When the gas-phase abstraction reaction of H atoms with AlF3 to give AlF2 and HF is calculated with r²SCAN-D4//ωB97X-D3(BJ) (remark: the same calculation in ωB97M-V missed its lab check on activation energies; the saddle lies below the separated products), the activation enthalpy at 298 K relative to the separated reactants on the doublet surface is 51.2 kJ/mol.

We ran r2SCAN on interstitially incorporated Ru in amorphous Ta2O5 (q = +1 e, Fermi level in mid-gap, arithmetic mean over the global-minimum sites of the cells) (remark: not checked against measurements; a learned potential made the glass) and found that its solution energy relative to bulk Ru is 1.76 eV and its solution energy (atomic Ru reference) is -4.51 eV.

When the band of the bend of CH bonded to three C (2 modes per cell) at the reacting site before the step C-H* + HfCl4 → C-HfCl3* + HCl on H/diamond(111) (one H on each outermost C) (cell area 0.9 nm²) is calculated with PBEsol (remark: not checked against measurements; rough, from few k-points), the per-cell infrared absorption intensity summed over x and y in the surface plane is 0.6 km/mol.

When the oxygen vacancy in alpha-quartz O2Si (N↑ − N↓ equivalent to 1 μB at q = +1 and 0 μB at q = 0, higher-lying local minimum at q = +1) is calculated with DD-r²SCAN (remark: one charge is never the lowest (negative U); such values missed their lab check), the vertical luminescence energy for conduction-band electron capture, initial defect charge +1 is 4.82 eV, the vertical optical transition energy for electron ionization at q = 0 is 9.33 eV, the vertical transition energy for radiative hole capture, initial charge state 0 is 1.25 eV and the vertical photoionization energy for hole emission from charge state +1 is 5.76 eV.

When a single Cu adatom on the Ta(110) surface alloy with 25 at.% In in the outermost layer is calculated with transition-state theory on r²SCAN+rVV10 (remark: not checked against measurements; the added element's arrangement is assumed), the rate constant k_hop(25 °C) per path, easiest direction is 0.25 s⁻¹, the rate constant k_hop(100 °C) per path, easiest direction is 99 s⁻¹, the rate constant k_hop(250 °C) per path, easiest direction is 93000 s⁻¹ and the rate constant k_hop(400 °C) per path, easiest direction is 4.1e+06 s⁻¹.

We ran r²SCAN on r²SCAN+rVV10 geometries on a surface Si atom (bonded to 3 N, and to N of the adsorbate; 0.2 Å below the adsorbate-free surface's top heavy atom; one of 3 alike) beside intact adsorbed Hf(NMe2)4 on bare (0001) face of beta-Si3N4 (adsorbed at an areal density of 0.67/nm²) (remark: the surface is metastable, as it has a lower form; partly dissociated, with a bond stretched by over 18%) and found that its ground-state Bader charge of Si is 3.05 e, its QTAIM charge of Si in the presence of the core hole, including the hole's charge is 2.94 e and its peak-to-peak variation of the initial-state silicon 2p3/2 shift among like atoms is 0.06 eV.

When a perovskite SrHfO3 supercell of 8 formula units with 1 O replaced by N and another 1 by F (lowest-energy config. found, stress = 0, SG P1, pseudocubic a ≤ b ≤ c) is calculated with LDA (remark: not checked against measurements), the unit cell parameter a is 4.025 Å, the b lattice parameter is 4.033 Å, the c-axis length is 4.073 Å, the volume per f.u. is 66.12 Å^3, the average cation–anion–cation bond angle between linked octahedra is 155.3 degrees and the maximum deviation of the cell angles from 90° is 0.5 degrees.

When the reaction Co(iPr-dad)* → Co(CH3CH(CH3)NCHCHNC(CH3)CH3)* + H* on Al/Co-terminated CoAl(110) (iPr-dad: 1,4-diisopropyl-1,4-diazabutadiene) is calculated with optB88-vdW//rev-vdW-DF2 (remark: the same calculation in rev-vdW-DF2 missed its lab check), the transition-state energy relative to the adsorbed reactant is 0.15 eV.

We ran ωB97M-V//PBE0-D3(BJ) on the gas-phase reaction Ru(PF3)5 → Ru(PF3)4 + PF3 (remark: this method missed its lab check) and found that its molar reaction enthalpy at 298 K is 178.6 kJ/mol.

When orthorhombic AgCa [Cmcm, No. 63] is calculated with r2SCAN (remark: not checked against measurements), the electron-phonon interaction constant lambda is 0.286, the transport e-ph coupling strength in the a direction, λtr,a is 0.275, the b-axis transport EPC constant is 0.271, the transport EPC constant λtr (c axis) is 0.255 and the ω_log is 9.06 meV.

When tetragonal Al3V [I4/mmm, No. 139] (stoichiometric, D0_22 structure) is calculated with RPBE + transition-state theory with r²SCAN vibrations (remark: the same calculation in r2SCAN missed its lab check on diffusion in compounds; a lower path may exist), the Ea of Al net-transport diffusivity (not tracer) at 300 °C, ∥ c is 2.71 eV, the log10 D_Al (cm²/s) at 100 °C, ∥ c, net transport, not tracer is -37.2, the log10 D_Al (cm²/s) at 300 °C, ∥ c, net transport, not tracer is -24.5 and the log10 D_Al (cm²/s) at 400 °C, ∥ c, net transport, not tracer is -20.9.

When an O atom (bonded to 2 In and 1 Ga; 2.75 Å from the defect) at an O vacancy holding one H (charge -1; as H on metal; the missing O was bonded to 2 Ga and 1 Zn; nearest metals Ga at 1.6 Å, Zn at 1.7 Å, Ga at 2.1 Å, Ga at 3.1 Å and Zn at 3.5 Å) in amorphous InGaZnO4 (cooled at 3 K/ps) is calculated with LAK on r²SCAN geometries (remark: such values missed their lab check; a learned potential made the glass; it may ionize in a larger cell; metals trap two of the electrons, and in HSE06 such forms are almost never as stable as charge +1), the nuclear quadrupole coupling constant C_Q of ¹⁷O is 5.36 MHz.

When H2 adsorbed on a full inhibitor layer of hexamethyldisilazane (bound by SiMe3(NHSiMe3) → Si2C6H18N* + ½ H2; 1.7 per nm²) on pristine TiN(100) (1.78 nm² supercell) is calculated with r²SCAN+rVV10, the minimum distance between hydrogen atoms of the molecule and surface hydrogen atoms is 2.62 Å and the total Bader charge of the adsorbed molecule is 0.00 e.

When the gas-phase reaction ReCp(C2H4)(CO)2 → ReCp(CO)2 + C2H4 is calculated with CCSD(T)//PBE0-D3(BJ) (remark: not checked against measurements), the bond dissociation enthalpy at 298 K is 216.7 kJ/mol.

When a pair of neutral Sr and Tl atoms in vacuum (lowest electronic state found, classical scattering, repulsive part of the potential, vs. center-of-mass energy) is calculated with scalar-relativistic r²SCAN (remark: not checked against measurements), the momentum-transport cross section for collisions at 100 eV is 5.64 Å², the momentum-transport cross section for collisions at 300 eV is 3.54 Å², the momentum-transport cross section for collisions at 1000 eV is 2.02 Å² and the momentum-transport cross section for collisions at 3000 eV is 1.11 Å².

We ran r²SCAN+rVV10 on bis(ethylcyclopentadienyl)ruthenium adsorbed on a full inhibitor layer of butylamine (bound by BuNH2 → C4H10N* + ½ H2; 6.1 per nm²) on bare (111) face of copper (1.48 nm² supercell) and found that its smallest separation between an C atom of the molecule and an H atom of an inhibitor is 2.77 Å, its height of the precursor's Ru relative to the undisturbed layer's topmost non-H atom is 4.8 Å and its total Bader charge of the adsorbed molecule is 0.01 e.

We ran RPBE//r²SCAN+rVV10 on the reaction Si-H* + SiMe3(NHSiMe3) → Si-SiMe3* + SiMe3(NH2) (ligand exchange on a hydrogen-ended surface) on dimerized silicon (100)-(2×1) with one Si–H bond per dimer atom (1.18 nm² supercell) (remark: not checked against measurements) and found that its adsorption energy E_ads of the reactant (negative = exothermic) is 0.31 eV, its overall reaction energy ΔE (isolated reactants → isolated products) is 0.51 eV, its energy of reaction with all products still adsorbed, relative to the isolated reactants is 0.90 eV and its energy of desorption of the volatile reaction product is -0.39 eV.

When the reaction NH3* + Cl* → NH2* + HCl* on Si-terminated IrSi(011) (axes b < a < c) is calculated with harmonic transition-state theory on optB88-vdW//rev-vdW-DF2 (remark: the same calculation in rev-vdW-DF2 missed its lab check on barriers), the log₁₀(k1/s⁻¹), forward step, per site with θ = 1 for each adsorbed reactant, T = 200 °C is 1.3, the log₁₀(k1/s⁻¹), forward step, per site with θ = 1 for each adsorbed reactant, T = 300 °C is 3.6, the log₁₀(k1/s⁻¹), forward step, per site with θ = 1 for each adsorbed reactant, T = 400 °C is 5.2 and the log10 of the reverse rate constant in s⁻¹ at 300 °C, per site at unit coverages is 12.5.

When cubic In2LiPd [Fm-3m, No. 225] (r²SCAN geometry) is calculated with LAK + Boltzmann transport with a constant mean free path (remark: the same calculation in r2SCAN missed its lab check), the apparent carrier density 1/(e·abs(⟨RH⟩)) at 295 K is 2.32 ×10²² cm⁻³ and the Hall mobility at 295 K normalized to a 1 nm mean free path is 2.15 cm²/(V s).

When the reaction H2S → SH* + H* (dissociative adsorption) on bare (0001) surface of α-Al2O3 (1.37 nm² surface cell) is calculated with r²SCAN+rVV10, the product-state bond length of the newly formed H–O bond is 0.97 Å and the product-state bond length of the newly formed S–Al bond is 2.23 Å.

We ran B3LYP-D4/C-PCM with no outer waters on [Si(C6H5O7)(OH)3]²⁻ dissolved in water (trigonal bipyramidal, singlet, ligand bound by 1 alcohol O and 1 carboxyl O, protonated at carboxyl O; ligand, in any protonation state: citrate) and found that its r(O–H) for the most positive H is 0.968 Å, its zero-point energy is 428.1 kJ/mol and its number of atoms coordinated to Si is 5.

When the reaction O-H* + Hf(NEtMe)4 → O-Hf(NEtMe)3* + HNEtMe (Hf(NEtMe)4 = tetrakis(ethylmethylamido)hafnium) at a full inhibitor layer of (dimethylamino)trimethylsilane (bound by SiMe3(NMe2) + H* → SiC3H9* + C2H7N; 2.5 per nm²) on amorphous HfO2 with 6.7 OH per nm² (1.19 nm² cell, gas at 10 Pa) is calculated with transition-state theory on ωB97M-V//r²SCAN+rVV10 (remark: not checked against measurements; a surface atom is drawn up, over an unknown barrier; one patch of a glass that a learned potential made; other bonds change too; with estimated vibrations), the Ea for desorption of the gaseous product (Arrhenius, 250 °C) is 1.07 eV and the log10 of the rate coefficient for desorption of the gaseous product in s⁻¹ at 250 °C is 6.2.

When Mo(110) with adsorbed Mo(OH)F4 is calculated with rev-vdW-DF2, the minimum Mo(ads)-Mo(surf) bond distance is 2.47 Å, the nearest-neighbour F_ads–Mo_surf distance is 2.11 Å, the nearest-neighbour O_ads–Mo_surf distance is 2.20 Å, the longest Mo-F bond length in the adsorbate is 2.09 Å, the intramolecular Mo–O bond length of the adsorbed species is 2.26 Å and the intramolecular O–H bond length of the adsorbed species is 0.98 Å.

When the third transition state in the aqueous cleavage of the Ge-Sn bond of Ge(OH)3-SnH3 (a cluster model of GeSn) by F⁻ (3 further explicit waters, etchant at 1 mol/L, associative path; at this point: Ge-O forms) is calculated with ωB97M-V/SMD//B3LYP-D4, the IAO partial charge of the central Ge is 1.82 e, the IAO partial charge of the leaving tin atom is -0.21 e and the Ge-O WBO (bond being formed) is 0.07.

When Ga on Mg's site in MgO [Fm-3m] (charge +1, no free-carrier scattering, 1e20 defects/cm³) is calculated with PBEsol (partly with r²SCAN force constants) + T-matrix and Boltzmann transport (remark: the same calculation in r2SCAN missed its lab check on dopants that give free carriers), the average inverse relaxation time for phonon-defect scattering at 2 THz (mass term only) is 0.44 ns⁻¹, the average inverse relaxation time for phonon-defect scattering at 3 THz (mass term only) is 3.4 ns⁻¹, the average inverse relaxation time for phonon-defect scattering at 4 THz (mass term only) is 23 ns⁻¹, the average inverse relaxation time for phonon-defect scattering at 6 THz (mass term only) is 150 ns⁻¹, the average inverse relaxation time for phonon-defect scattering at 8 THz (mass term only) is 31 ns⁻¹ and the average inverse relaxation time for phonon-defect scattering at 12 THz (mass term only) is 18 ns⁻¹.

When an O atom (neighbours Ga at 1.86 Å (which has 4 O), Ga at 1.87 Å (4 O), Ga at 1.89 Å (5 O)) in Ga2O3 in the amorphous phase (defect-free quenched configuration #1, spectral broadening 1 eV, measured ZnO peak used as the energy calibration standard) is calculated with LAK with a full core hole on r²SCAN geometries (remark: such values missed their lab check; a learned potential made the glass), the O K-edge XANES onset energy at σ = 0.25 Mb is 533.17 eV, the O K-edge XAS intensity-weighted average energy (IWAE, 528–548 eV) is 538.93 eV and the position of the only O K-edge absorption peak is 535.5 eV.

We ran RPBE + transition-state theory with r²SCAN vibrations on Lu-Si divacancy in LuSi [Cmcm] (remark: the same calculation in r2SCAN missed its lab check on diffusion in compounds; a lower path may exist) and found that its base-10 logarithm of the b-axis defect diffusivity in cm²/s at 300 °C is -17.2.

We ran HSE06 on r²SCAN geometries on a Zn atom (bonded to 5 O; to 4 O without the defect; 2.97 Å from the defect) at an O vacancy (charge +2; the missing O was bonded to 1 In, 1 Ga and 2 Zn; nearest metals Zn at 1.8 Å, In at 2.3 Å, Zn at 2.5 Å, Zn at 3.0 Å and Ga at 3.1 Å) in amorphous In-Ga-Zn-O (In:Ga:Zn = 1:1:2) (remark: such values missed their lab check; a learned potential made the glass; includes a lasting rearrangement of the glass) and found that its C_Q (e²qQ/h) of ⁶⁷Zn is 25.9 MHz.

We ran HSE06 on r²SCAN geometries on an O atom (bonded to 1 In and 3 Zn; 3.06 Å from the defect) at an O vacancy (charge +2; the missing O was bonded to 1 In, 1 Ga and 2 Zn; nearest metals Zn at 2.0 Å, Ga at 2.1 Å, In at 2.3 Å, Zn at 2.8 Å and Zn at 3.0 Å) in amorphous In-Ga-Zn-O (In:Ga:Zn = 5:1:6) (remark: such values missed their lab check; a learned potential made the glass) and found that its nuclear quadrupole coupling constant C_Q of ¹⁷O is 1.68 MHz.

When an O atom (bonded to 2 In and 1 Ga; 3.97 Å from the defect) at interstitial H (charge -1; as H on metal; nearest metals In at 1.8 Å, Ga at 2.1 Å, Ga at 3.1 Å, Ga at 3.4 Å and Ga at 3.7 Å) in amorphous In-Ga oxide (In:Ga = 1:2) is calculated with r2SCAN (remark: not checked against measurements; a learned potential made the glass; usually not the lowest form at this charge; without the cell's charged background, about 0.2 eV higher per unit of positive charge; with the core hole its sign may differ), the ΔEB(O 1s, initial state) with respect to the pristine-film O average is -0.73 eV and the defect-induced initial-state shift in the O 1s binding energy of the same atom is -0.09 eV.

We ran rev-vdW-DF2 on atomic Cl adsorbed on Co/Si-terminated CoSi2(110) (remark: this method missed its lab check) and found that its adsorption energy E_ads (negative = bound) is -3.38 eV and its energy of formation from HCl(g) and H2(g) is -1.10 eV.

When wurtzite AlN with Zn on 4.17% of the cation sites and Ge on 4.17% of the cation sites (stress-free, one quasi-random Al44Zn2Ge2N48 cell) is calculated with r²SCAN+rVV10 (remark: this method missed its lab check), the electromechanical coupling coefficient k_t² is 6.1 %.